Calculations on an interstitial Ru atom in diamond cubic silicon (charge -1, spin 1/2, about D2d symmetry, nucleus: Ru with 10 Si at 2.44 to 2.73 Å, part of the defect and with the most spin) with PBEsol on HSE06 geometries (remark: not checked against measurements) yield an e²Qq/h for ¹⁰¹Ru of -46.8 MHz.
Calculations on substitutional Ru on the Hf site in monoclinic hafnium oxide [P21/c] (charge +2, spin 1, about C1 symmetry, nucleus: Ru with 7 O at 1.85 to 2.13 Å, part of the defect and with the most spin) with r2SCAN on HSE06 geometries (remark: not checked against measurements) yield an e²Qq/h for ¹⁰¹Ru of 103 MHz.